crystal & space group & case & theory & remark & electron effective mass [m₀] \\
\hline
Na3LuCl6 & R-3 & - & r²SCAN & - & 0.43 \\
Sr2TeBr2 & R-3m & - & rVV10 & - & 0.56 \\
Ba4As2Se & Fd-3m & - & r2SCAN+D3(BJ) & - & 0.44 \\
SnZnSSe & P3m1 & two-dimensional (2D) nanosheet, layer count 1 & DFT-LDA & - & 0.48 \\
GaAl2P2Sb & Cm & - & HSE12s+SOC & - & 0.34 \\
Y3BiMo4N12 & C2 & - & GGA-PBEsol & - & 1.22 \\
Ag2WSe4 & I-42m & - & r2SCAN+rVV10 & - & 1.23 \\
ordered K0.5Na1.5O & Imma & - & GGA-PBEsol & - & 0.30 \\
Li3PS3O & Cm & - & GGA-PBEsol & - & 0.75 \\
ordered PbS0.2Te0.8 & C2/m & - & DFT-LDA & doubtful & 0.12 \\
Ag2InBSe4 & I-4 & - & DFT-LDA & - & 0.07 \\
AuAlGeSe4 & C2 & - & r²SCAN & - & 0.16 \\
LaScO3 & P21/m & - & DFT-LDA & - & 0.72 \\
ordered Cd0.8Hg0.2Te0.2S0.2Se0.6 & Pm & - & r²SCAN & - & 0.06 \\
ordered BiOCl0.5Br0.5 & P4mm & - & r2SCAN+rVV10 & - & 0.37 \\
tricalcium divanadate & C2/m & - & vdW-DF3-opt2 & - & 1.88 \\